Computed values

Formula & Symmetry & Case & Theory & E_vac − E_VBM [eV] \\
\hline
KO3 & I4/mcm & (211) surface plane, top layer O, then 2 K, from the bulk band edges & r2SCAN & 5.43 \\
Mg3ZnO4 & Pm-3m & (310) surface plane, top layer Mg2O2, then MgZnO2, from the bulk band edges & HSE06 & 5.27 \\